LuPtP (11-20) surface in P-6m2, #187, 8.1-Å-thick slab | HSE12s+SOC | work function: 4.0 eV
CaZnSn in Cmc21, #36 | PBEsol | DOS within ~0.4 eV of E_F: 0.141 states/eV per atom
Hf2Zr2C3O in R-3m, N substituting for O, 1 in 4 | MACE-MPA-0 (machine-learned potential) | substitution energy: 1.9 eV
SrCuGaN in P4/nmm, (100) surface, 15.0 Å film | rev-vdW-DF2 (remark: doubtful: it includes the strain energy of another functional's geometry) | surface formation energy: 1.1 J/m^2
B4P2AsSb in Cm, #8, sulfur-for-arsenic substitution, 1 of 4 replaced | r²SCAN | lattice parameter along the a axis: 11.17 angstrom | b lattice parameter: 3.346 angstrom | unit-cell parameter c: 5.922 angstrom | average distance from the dopant site to its 4 nearest neighbors: 2.145 angstrom | lattice volume change on a per-atom basis: -0.165 %
BeAg2SnTe4 in I-42m, #121, lead-for-silver substitution, 1 of 8 replaced | LDA (remark: doubtful: the average over energy may be far from the value at the Fermi level itself, and can even change the other way) | DOS within ~0.4 eV of E_F: 0.316 states/eV per atom
Ru4Pt3 in I4/mmm, #139 | PET-MAD-S 1.6 (machine-learned potential) | Hill-averaged shear modulus G_H: 124.5 GPa | Young's modulus (Voigt–Reuss–Hill average): 322.9 GPa | elastic modulus C11: 495.3 GPa | elastic modulus C12: 127.3 GPa | elastic modulus C13: 185.6 GPa | elastic modulus C33: 399.3 GPa
HfZrSSe3 in Cm, #8 | rVV10 | directional harmonic mean hole mass ⟨1/m_h*⟩⁻¹: 0.480 mₑ | Hill-averaged shear modulus G_H: 23.00 GPa | Young's modulus (Voigt–Reuss–Hill average): 56.90 GPa | Voigt-Reuss-Hill Poisson ratio ν_VRH: 0.237
MnFe5Ni in R3m, #160 | PBEsol+DMFT | largest screened d-shell local moment in the paramagnetic phase: 2.284 μB | max. d-shell μ_inst: 2.933 μB
RuCo4NiCu2 in Immm | SevenNet-l3i5 (machine-learned potential) | Debye temperature from elastic wave velocities: 420.8 K
Cs2IrF6 in Fm-3m, neutral Ir vacancy, 36-atom cell | PBEsol | DOS within ~0.4 eV of E_F: 1.030 states/eV per atom | DOS spin polarization near E_F: -59.85 % | total spin moment m_s of the cell: 7 μB | maximum spin magnetic moment on a single atom: 0.986 μB
Bi3Se3O in P63/m, #176, chlorine-for-oxygen substitution, 1 of 4 replaced | r²SCAN (remark: doubtful) | DOS within ~0.4 eV of E_F: 0.281 states/eV per atom
LiCeCu2P2 in P-3m1, #164 | PBEsol | lattice parameter along the a axis: 3.953 angstrom | unit-cell parameter c: 6.637 angstrom | calculated density: 6.214 g/cm^3 | avg. NN distance r_NN: 2.455 angstrom | shortest interatomic distance d_min: 2.325 angstrom
PH4Br in P4/nmm, #129, 2D sheet, 2-layer-thick film | HSE06+D3 | valence band maximum below the vacuum level: 7.8 eV
Ga5Al2P4Sb3 in Cm, #8, neutral aluminum on the gallium site (site 4 of 5), periodic cell with 42 atoms | r²SCAN+SOC | computed ε(lowest unoccupied) − ε(highest occupied): 0.000 eV
CrAuF6 in R-3, #148, neutral gold vacancy defect, 32-site supercell, all Δμ = 0 relative to the elemental phases | HSE06 (remark: doubtful: it includes the strain energy of another functional's geometry) | defect formation enthalpy ΔH_f: 2.0 eV
pyrite-type SnN2 (001) surface, 5.1-Å-thick slab | HSE12s (remark: doubtful: it includes the strain energy of another functional's geometry) | surface formation energy: 1.7 J/m^2
Ba3Hf2VO9 in P-3m1, #164 | SOGGA | DOS spin polarization near E_F: 95.27 % | maximum spin magnetic moment on a single atom: 0.916 μB
Sr6IrPt in P-31c, neutral Sr-on-Pt antisite, 32-atom cell | LDA | DOS within ~0.4 eV of E_F: 0.585 states/eV per atom
ScHfPd6 in P4/mmm, #123 | HSE06 | DOS within ~0.4 eV of E_F: 0.196 states/eV per atom
MoCoPt14 in P4/mmm, neutral Co-on-Pt antisite (site 2 of 5), 32-atom cell, from the pure elements | r²SCAN | defect formation enthalpy ΔH_f: 0.0 eV
BeZnTe2 in P3m1, (11-20) surface, 8.2 Å film | r²SCAN+rVV10 | surface formation energy: 0.4 J/m^2
ZrSe2 in P4/nmm, #129, bismuth-for-selenium substitution (8-fold site), 1 of 16 replaced | r²SCAN+D3(BJ)+SOC | computed ε(lowest unoccupied) − ε(highest occupied): 0.000 eV
MoNi5 (10-10) surface in P-62m, #189, 7.5-Å-thick slab | HSE06 | DOS within ~0.2 eV of E_F: 0.562 states/eV per atom